Cu2 S3 Ti1 [C2/m] was studied in r²SCAN, where its upper limit of the phonon spectrum equals 408 1/cm, its highest Γ-point LO phonon wavenumber equals 404 1/cm, its average phonon frequency ⟨ω⟩ equals 215 1/cm, its Debye temperature from the mean lattice vibrational frequency equals 413 K, its largest phonon band gap equals 0 1/cm and its vibrational zero-point energy equals 40.0 meV atom⁻¹.
Within r²SCAN, Cr4 S8 Sn1 [F-43m] (remark: may be too low, without LO-TO splitting) is found to have an upper limit of the phonon spectrum of 390 1/cm.
Be1 Cd1 O2 [Pna21] was studied in r²SCAN, where its upper limit of the phonon spectrum equals 863 1/cm, its highest Γ-point LO phonon wavenumber equals 863 1/cm, its average phonon frequency ⟨ω⟩ equals 421 1/cm, its Debye temperature from the mean lattice vibrational frequency equals 808 K, its largest phonon band gap equals 88 1/cm and its vibrational zero-point energy equals 78.3 meV atom⁻¹.
Within r²SCAN, Li2B6O9F2 [Cc] is found to have an upper limit of the phonon spectrum of 1576 1/cm, a highest Γ-point LO phonon wavenumber of 1576 1/cm, an average phonon frequency ⟨ω⟩ of 638 1/cm, a Debye temperature from the mean lattice vibrational frequency of 1223 K, a largest phonon band gap of 63 1/cm and a vibrational zero-point energy of 118.6 meV atom⁻¹.
Ba3 Ir1 La1 O9 Ru1 [P63mc] was studied in r²SCAN (remark: has imaginary modes; may be too low, without LO-TO splitting), where its upper limit of the phonon spectrum equals 775 1/cm.
Within r²SCAN, Bi1 Ni1 Se1 [P213] is found to have an upper limit of the phonon spectrum of 198 1/cm, an average phonon frequency ⟨ω⟩ of 134 1/cm, a Debye temperature from the mean lattice vibrational frequency of 258 K, a largest phonon band gap of 21 1/cm, a vibrational zero-point energy of 25.0 meV atom⁻¹ and a specific heat capacity at constant volume cV (T = 298 K) of 0.208 J g⁻¹ K⁻¹.
manganese hexafluorozirconate [R-3] was studied in r²SCAN+U, where its upper limit of the phonon spectrum equals 634 1/cm, its highest Γ-point LO phonon wavenumber equals 634 1/cm, its average phonon frequency ⟨ω⟩ equals 254 1/cm, its Debye temperature from the mean lattice vibrational frequency equals 488 K, its largest phonon band gap equals 148 1/cm and its vibrational zero-point energy equals 47.3 meV atom⁻¹.
Cu2 Se3 Si1 [Cmc21] was studied in r²SCAN, where its upper limit of the phonon spectrum equals 449 1/cm, its highest Γ-point LO phonon wavenumber equals 444 1/cm, its average phonon frequency ⟨ω⟩ equals 176 1/cm, its Debye temperature from the mean lattice vibrational frequency equals 338 K, its largest phonon band gap equals 89 1/cm and its vibrational zero-point energy equals 32.8 meV atom⁻¹.
Bi2CoO6 [P321] was studied in r²SCAN+U (remark: has imaginary modes; may be too low, without LO-TO splitting), where its upper limit of the phonon spectrum equals 636 1/cm.
Within r²SCAN+rVV10, sodium tetrafluoroantimonate(III) [P21/c] is found to have an upper limit of the phonon spectrum of 577 1/cm, a highest Γ-point LO phonon wavenumber of 577 1/cm, an average phonon frequency ⟨ω⟩ of 240 1/cm, a Debye temperature from the mean lattice vibrational frequency of 460 K, a largest phonon band gap of 13 1/cm and a vibrational zero-point energy of 44.6 meV atom⁻¹.
Within r²SCAN+rVV10, PSe [P21/c] is found to have an upper limit of the phonon spectrum of 447 1/cm, an average phonon frequency ⟨ω⟩ of 216 1/cm, a Debye temperature from the mean lattice vibrational frequency of 414 K, a largest phonon band gap of 54 1/cm, a vibrational zero-point energy of 40.1 meV atom⁻¹ and a specific heat capacity at constant volume cV (T = 298 K) of 0.404 J g⁻¹ K⁻¹.
B2 Cu1 O6 Sr2 [C2/m] was studied in r²SCAN, where its upper limit of the phonon spectrum equals 1409 1/cm, its highest Γ-point LO phonon wavenumber equals 1409 1/cm, its average phonon frequency ⟨ω⟩ equals 463 1/cm, its Debye temperature from the mean lattice vibrational frequency equals 888 K, its largest phonon band gap equals 208 1/cm and its vibrational zero-point energy equals 86.1 meV atom⁻¹.